| formula | system | theory | remark | result |
|---|---|---|---|---|
| the reaction N2H4* → 2 NH2* on Ru(0001) precovered with 0.6 cymene per nm² | 1.59 nm² cell, cymene: p-cymene | harmonic transition-state theory on optB88-vdW//rev-vdW-DF2 | the same calculation in rev-vdW-DF2 missed its lab check on clean surfaces' barriers | log₁₀ of the forward rate constant k$_{f}$ (s⁻¹) at 200 °C 11.2; log₁₀ of the forward rate constant k$_{f}$ (s⁻¹) at 300 °C 11.6; log₁₀ of the forward rate constant k$_{f}$ (s⁻¹) at 400 °C 11.8; log10 of the reverse reaction rate per site in s⁻¹ at unit coverages and 300 °C -5.0 |
| surface reaction CH$_{3}$OH(ads) + I(ads) → CH$_{3}$O(ads) + HI(ads) on Mo(110) | - | harmonic transition-state theory on r²SCAN+rVV10//rev-vdW-DF2 | the same calculation in rev-vdW-DF2 missed its lab check on barriers | log10 of the forward rate constant in site⁻¹ s⁻¹ at 200 °C and unit coverages -0.7; log10 of the forward rate constant in site⁻¹ s⁻¹ at 300 °C and unit coverages 1.6; log10 of the forward rate constant in site⁻¹ s⁻¹ at 400 °C and unit coverages 3.2; log10 of the reverse reaction rate per site in s⁻¹ at unit coverages and 300 °C 9.4 |
| reaction Ir(Me-amd)(CO)2* + H* → Ir(CO)2* + HMe-amd* on Ir(111) | HMe-amd: N,N'-dimethylacetamidine, Me-amd: N,N'-dimethylacetamidinate | harmonic transition-state theory on RPBE//rev-vdW-DF2 | DFT didn't follow the whole path | log10 of the forward rate constant in site⁻¹ s⁻¹ at 200 °C and unit coverages -9.2; log10 of the forward rate constant in site⁻¹ s⁻¹ at 300 °C and unit coverages -6.0; log10 of the forward rate constant in site⁻¹ s⁻¹ at 400 °C and unit coverages -3.7; log10 of the reverse reaction rate per site in s⁻¹ at unit coverages and 300 °C 1.0 |